With r2SCAN, we obtain for diffusion of the pair of substitutional Ni and a vacancy on Ru sites along the Σ3 (111)[1-10] symmetric tilt grain boundary in CsCl-type RuAl (remark: not checked against measurements) a segregation energy referenced to the identical defect in bulk RuAl (negative values favor segregation) of -0.78 eV.